3C-SiC in F-43m, Ge on Si's site, neutral, 1e20 defects/cm³ by PBEsol (partly with r2SCAN force constants) + T-matrix and Boltzmann transport (remark: the same calculation in r2SCAN missed its lab check; may not be converged in the phonon mesh) -> κ<sub>lat</sub> at room temperature with boundary scattering (L = 20 nm) 30.9 W/(m K), κ<sub>lat</sub> at room temperature with boundary scattering (L = 100 nm) 70.0 W/(m K), κ<sub>lat</sub> at room temperature with boundary scattering (L = 1000 nm) 124 W/(m K)